Simulation summary

rutile TiO$_2$, (100) film strained 50% of the way to the lattice of MoO2, space group Pnnm, the ideal rutile cell's axes | DFT (LDA) (remark: not checked against measurements; undoped rutile TiO2 comes out much too soft) | polarization estimated from nominal ionic charges 0.0 μC cm⁻²
splitting of surface-bound AlI$_3$ into surface-bound AlI$_2$ and I on the Al/Ni-terminated (110) face of NiAl already carrying 12.8 adsorbed aluminum atoms per square nanometer, 0.94 nm² surface supercell | RPBE//rev-vdW-DF2 (remark: the clean surface's value is doubtful) | change in transition-state energy from the clean surface, with both energies relative to the gas 0.21 eV